First-principles data

Task: estimate the DFT-PBEsol result for the band of the Si-H stretch of SiH bonded to three Si (one mode per cell) at the reacting site after the step GeH4(g) → GeH3* + H* (at the two atoms of one dimer (bare Si and bare Si)) on clean Si(001)-(2×1) surface (cell area 2.4 nm²) (remark: the product may have lower forms).
Answer: average length of the stretching bonds 1.508 angstrom

Q: What does r2SCAN+rVV10 give for the band of the O-H stretch of OH bonded to Si (one mode per cell) at the reacting site after the step O-H* + MoOCl4 → O-MoOCl3* + HCl on α-cristobalite SiO2(101) with 4.9 single silanols per nm² (1.6 nm² cell) (remark: the product may have lower forms)?
A: The average length of the stretching bonds is 0.962 angstrom and the Cartesian spring constant between the bonded atoms along the internuclear axis is 49.7 eV/Å².